We ran HSE06 hybrid DFT on a B vacancy paired with a N vacancy in cubic BN [#216] (charge +2, spin 1, about C3v symmetry, nucleus: B with 4 N at 1.52 to 1.58 Å, 1.52 Å from the atom with the most spin, mean of 6 alike) (remark: the sign means little, as η is near 1) and found that its e²qQ/h for ¹¹B is -0.54 MHz and its quadrupole asymmetry parameter is 0.97.